- orthorhombic RbLaSi₄ (#20): PET-OMat-S (machine-learned potential) Debye temperature from elastic constants 286.3 K